{"formula": "Mo3RuCo2Si3", "sg": "P3m1, no. 156", "xc": "WC", "remark": "doubtful: it includes the strain energy of another functional's geometry", "ΔE_f [eV atom⁻¹]": -0.09}
{"formula": "Ga2NP", "sg": "P3m1", "case": "at 2.5 GPa", "xc": "DFT (PBEsol)", "V/N [A^3/atom]": 15.2}
{"formula": "TiSnS4", "sg": "Pc", "case": "-1.2% biaxial strain in the (001) plane", "xc": "DFT-LDA", "elastic strain energy [meV per atom]": 2.009, "mean in-plane stress σ_∥ (positive = tensile) [GPa]": -1.451}
{"formula": "Cs4SnGeCl12", "sg": "R-3m, no. 166", "xc": "DFT (PBEsol)", "electron effective mass [mₑ]": 0.61}
{"formula": "Li5Ca2Eu2As5", "sg": "Cmcm, no. 63", "xc": "PBE+U", "maximum local spin moment [μB]": 6.730}
{"formula": "AuInCl4", "sg": "R-3m, no. 166", "xc": "DFT-LDA", "remark": "doubtful", "DOS within ~0.4 eV of E_F [states/eV per atom]": 0.934}
{"formula": "Na4BN2Cl", "sg": "P4/mmm", "xc": "DFT (PBEsol)", "crystal density [g/cm3]": 1.337, "avg. NN distance r_NN [Å]": 2.066, "a-axis lattice constant [Å]": 4.792, "unit-cell parameter c [Å]": 8.993, "average distance from the Na site to its 2 nearest neighbors [Å]": 2.402}
{"formula": "VGeSi", "sg": "F222", "xc": "MS2", "DOS within ~0.2 eV of E_F [states/eV per atom]": 0.546}
{"formula": "CdZnSeTe", "sg": "Pmm2, no. 25", "case": "-2% biaxial strain in the (001) plane", "xc": "DFT-LDA", "distance from Se to its farthest first-shell neighbor [Å]": 2.596, "strain perpendicular to the (001) plane [%]": 2.540}
{"formula": "HfTa2W4N7", "sg": "C2/m, no. 12", "case": "on the lattice of HfTa2Nb4N7", "xc": "r2SCAN meta-GGA", "calculated band gap [eV]": 0.00}
{"formula": "CoNi3Si4", "sg": "R3", "case": "+1% biaxial strain in the (0001) plane", "xc": "r2SCAN meta-GGA", "DOS within ~0.2 eV of E_F [states/eV per atom]": 0.264}
{"formula": "WTe2", "case": "isolated sheet", "xc": "PBEsol+SOC", "calculated band gap [eV]": 0.71}
{"formula": "BeGeAs2", "sg": "R3m, no. 160", "xc": "PET-MAD-S 1.6 (machine-learned potential)", "lowest q = 0 optical phonon frequency ν_opt (minus sign if imaginary) [cm^-1]": 75.01}
{"formula": "Bi3SbSe6", "case": "isolated sheet, +2% uniaxial strain in its plane, at right angles to a shortest lattice vector, other dimensions held", "xc": "DFT (PBEsol)", "electron affinity [eV]": 5.24}
{"formula": "rhombohedral Sb", "xc": "MS2", "remark": "doubtful", "DOS within ~0.4 eV of E_F [states/eV per atom]": 0.165}
{"formula": "TiTaNbMo3", "sg": "Cmm2, no. 35", "case": "+0.75% shear strain between [001] and [010]", "xc": "r2SCAN meta-GGA", "DOS within ~0.2 eV of E_F [states/eV per atom]": 0.920, "elastic strain energy [meV per atom]": 0.239, "shear stress τ [GPa]": 0.623}
{"formula": "OsGe", "sg": "P213, no. 198", "xc": "DFT-LDA", "V/N [A^3/atom]": 14.5}
{"formula": "ReMn5Pt2", "sg": "P4/mmm, no. 123", "case": "-1.5% biaxial strain in the (001) plane", "xc": "SevenNet-l3i5 (machine-learned potential)", "remark": "doubtful: it relaxed to a cell whose proportions differ from the given one's by over 8%", "elastic strain energy [meV per atom]": 0.892, "mean in-plane stress σ_∥ (positive = tensile) [GPa]": -0.805}
{"formula": "Zn2As2O7", "sg": "C2/m, no. 12", "case": "on the lattice of Zn2V2O7", "xc": "DFT-LDA", "calculated band gap [eV]": 1.42}
{"formula": "Ag6ZnIn", "sg": "P4/mmm, no. 123", "case": "-1.6% uniaxial strain along [100]", "xc": "DFT (PBE)", "V/N [A^3/atom]": 18.0}
{"formula": "BaSrZr2O6", "sg": "Fm-3m", "xc": "MACE-MPA-0+D3(BJ) (machine-learned potential)", "Hill-averaged shear modulus G_H [GPa]": 90.05, "Young's modulus (Voigt–Reuss–Hill average) [GPa]": 227.3, "C11 [GPa]": 316.0, "C12 [GPa]": 80.65, "C44 [GPa]": 75.20, "VRH Poisson's ratio": 0.262}
{"formula": "ordered WS0.5Se1.5", "case": "isolated sheet, -0.5% biaxial strain in its plane", "xc": "DFT (PBE)", "avg. NN distance r_NN [Å]": 2.520, "distance between the outermost atomic planes [Å]": 3.849, "d_min(W–first shell) [Å]": 2.463, "distance from W to its farthest first-shell neighbor [Å]": 2.803}
{"formula": "β-NaFeO2-type LiInSe2", "xc": "CHGNet 0.3.0 (machine-learned potential)", "V/N [A^3/atom]": 27.2}
{"formula": "LiMnSeTe", "sg": "Cm, no. 8", "case": "+3% uniaxial strain along [100], other dimensions held", "xc": "DFT (PBEsol)", "DOS within ~0.4 eV of E_F [states/eV per atom]": 0.246, "maximum local spin moment [μB]": 3.922, "longitudinal stress in uniaxial tension (+) or compression (−) [GPa]": 1.887}